DFT results

Gold incorporated on the rhodium sublattice in NbRhAs2 (Pnma) (1 in 8) was studied in r²SCAN, where its lattice constant a equals 5.750 angstrom, its b equals 3.558 angstrom, its cell parameter along the c axis equals 12.88 angstrom, its average bond length at the dopant site (5 nearest neighbors) equals 2.624 angstrom and its volumetric strain based on volume per atom equals 0.954 %.
Within r²SCAN, MoFeRh14 (P4/mmm) (remark: doubtful) is found to have a lattice constant a of 5.392 angstrom and a cell parameter along the c axis of 7.572 angstrom.
Boron incorporated on the carbon sublattice (next to 3 Ti and 3 W) in Zr2WTi2C5 (R3m) (1 in 20) was studied in r²SCAN, where its lattice constant a equals 3.180 angstrom, its cell parameter along the c axis equals 38.85 angstrom, its average bond length at the dopant site (6 nearest neighbors) equals 2.231 angstrom and its volumetric strain based on volume per atom equals 0.407 %.
Ba2HgAsSb (P-1) was studied in r²SCAN, where its lattice constant a equals 4.765 angstrom, its b equals 8.123 angstrom and its cell parameter along the c axis equals 10.00 angstrom.
Within r²SCAN, lead incorporated on the silver sublattice in AgHg2AlS4 (I-42m) (1 in 5) is found to have a lattice constant a of 5.921 angstrom, a cell parameter along the c axis of 11.04 angstrom, an average bond length at the dopant site (4 nearest neighbors) of 2.850 angstrom and a volumetric strain based on volume per atom of 2.772 %.
Hydrogen incorporated on the nitrogen sublattice (site 1 of 5) in Hf2TiV2N5 (R3m) (1 in 20) was studied in GGA-PBEsol, where its lattice constant a equals 3.051 angstrom, its cell parameter along the c axis equals 36.65 angstrom, its average bond length at the dopant site (6 nearest neighbors) equals 2.225 angstrom and its volumetric strain based on volume per atom equals 0.075 %.
Indium incorporated on the boron sublattice in zinc-blende BN (1 in 27) was studied in r²SCAN, where its lattice constant a equals 3.676 angstrom, its average bond length at the dopant site (4 nearest neighbors) equals 1.910 angstrom and its volumetric strain based on volume per atom equals 5.306 %.
Ti2Sn (P63/mmc) was studied in r²SCAN, where its lattice constant a equals 4.731 angstrom and its cell parameter along the c axis equals 5.618 angstrom. Experiment gives Ti2Sn (P63/mmc) a = 4.65 Å (hP6).
Bromine incorporated on the tellurium sublattice in CsCl-type NpTe (1 in 16) was studied in GGA-PBEsol, where its lattice constant a equals 3.692 angstrom, its average bond length at the dopant site (8 nearest neighbors) equals 3.224 angstrom and its volumetric strain based on volume per atom equals -0.247 %.
Indium incorporated on the palladium sublattice (site 1 of 4) in VPd9Al2 (P4/mmm) (1 in 36) was studied in r²SCAN, where its lattice constant a equals 3.899 angstrom, its cell parameter along the c axis equals 11.54 angstrom, its average bond length at the dopant site (12 nearest neighbors) equals 2.780 angstrom and its volumetric strain based on volume per atom equals 1.289 %.
Tin incorporated on the gold sublattice in L10 AuCu (1 in 16) was studied in r²SCAN (remark: doubtful: the k-mesh, or the interpolation on it, may be too coarse), where its lattice constant a equals 2.941 angstrom and its cell parameter along the c axis equals 3.394 angstrom.
Within HSE, InGaTe3 (Cc) is found to have a lattice constant a of 7.510 angstrom, a b of 13.07 angstrom, a cell parameter along the c axis of 7.522 angstrom, a ρ of 5.445 g/cm³, an average distance from each atom to its closest neighbor of 2.643 angstrom and a β (conventional cell) of 110.4 degrees.
Within r²SCAN, Si substituting for Ge in a sheet of TaGeTe4 (1 in 6) is found to have a lattice constant a of 3.850 angstrom, a b of 10.91 angstrom, a vertical distance between the top and bottom atoms of 7.298 angstrom, an average bond length at the dopant site (4 nearest neighbors) of 2.667 angstrom and a change in the in-plane area per atom of -0.270 %.
CrAl4 (I4/m) was studied in GGA-PBEsol, where its lattice constant a equals 6.437 angstrom, its cell parameter along the c axis equals 3.442 angstrom, its ρ equals 3.724 g/cm³, its average distance from each atom to its closest neighbor equals 2.620 angstrom and its shortest interatomic contact equals 2.620 angstrom.
Zinc incorporated on the cobalt sublattice (site 4 of 4) in Co2AgCu2 (P3m1) (25% Zn) was studied in GGA-PBEsol, where its lattice constant a equals 2.611 angstrom, its cell parameter along the c axis equals 21.02 angstrom, its average bond length at the dopant site (12 nearest neighbors) equals 2.592 angstrom and its volumetric strain based on volume per atom equals 2.142 %.
Within r²SCAN, boron incorporated on the nitrogen sublattice (next to 3 Hf and 3 Zr) in HfZrNbN2 (R3m) (12.5% B) is found to have a lattice constant a of 3.210 angstrom, a cell parameter along the c axis of 23.13 angstrom, an average bond length at the dopant site (6 nearest neighbors) of 2.298 angstrom and a volumetric strain based on volume per atom of 1.782 %.
Within GGA-PBEsol, a slab cut parallel to the (11-20) plane of BaNiF6 (about 11 Å thick) is found to have a lattice constant a of 4.811 angstrom, a b of 6.249 angstrom, an average distance from each atom to its closest neighbor of 1.902 angstrom and a vertical distance between the top and bottom atoms of 9.811 angstrom.
Bismuth incorporated on the carbon sublattice in AgNCO (P21/m) (1 in 8) was studied in r2SCAN+rVV10, where its lattice constant a equals 3.615 angstrom, its b equals 5.991 angstrom, its cell parameter along the c axis equals 5.566 angstrom, its average bond length at the dopant site (2 nearest neighbors) equals 2.048 angstrom and its volumetric strain based on volume per atom equals 7.555 %.
Within r²SCAN, yttrium incorporated on the barium sublattice (next to 5 Ba and 4 Ga) in Ba4AuGa (P4/mmm) (1 in 16) is found to have a lattice constant a of 4.043 angstrom, a cell parameter along the c axis of 15.38 angstrom, an average bond length at the dopant site (9 nearest neighbors) of 3.557 angstrom and a volumetric strain based on volume per atom of -3.585 %.
Zr3NbN4 (R-3m) was studied in r²SCAN, where its lattice constant a equals 3.212 angstrom, its cell parameter along the c axis equals 31.43 angstrom, its ρ equals 7.497 g/cm³, its average distance from each atom to its closest neighbor equals 2.264 angstrom and its shortest interatomic contact equals 2.242 angstrom.
Within GGA-PBEsol, lanthanum incorporated on the neptunium sublattice in fluorite NpO2 (1 in 8) is found to have a lattice constant a of 5.353 angstrom, an average bond length at the dopant site (8 nearest neighbors) of 2.427 angstrom and a volumetric strain based on volume per atom of 1.476 %.
Within r²SCAN, bismuth incorporated on the silicon sublattice (site 1 of 2) in beta-FeSi2 (1 in 16) is found to have a lattice constant a of 10.09 angstrom, a b of 7.795 angstrom, a cell parameter along the c axis of 7.901 angstrom, an average bond length at the dopant site (9 nearest neighbors) of 2.615 angstrom and a volumetric strain based on volume per atom of 5.910 %.
Within HSE, Ag2SiTe3 (Cmc21) is found to have a lattice constant a of 13.23 angstrom, a b of 7.710 angstrom, a cell parameter along the c axis of 7.199 angstrom, a ρ of 5.669 g/cm³, an average distance from each atom to its closest neighbor of 2.592 angstrom and a mean separation ⟨d⟩ between silicon and its 4 closest neighbors of 2.539 angstrom.
Within r²SCAN, Fe substituting for V (site 2 of 2) in V4AuC2S (P-6m2) (1 in 16) is found to have a lattice constant a of 3.033 angstrom, a cell parameter along the c axis of 11.78 angstrom, an average bond length at the dopant site (3 nearest neighbors) of 1.908 angstrom and a volumetric strain based on volume per atom of -0.630 %.